Calculated properties

NTa in P-62m, No. 189, ε structure, uniaxial tensile stress in the [0001] direction by PBEsol (remark: not checked against measurements; in r2SCAN an instability sets in before the peak) → nominal tensile strain at the stress maximum 32.5 %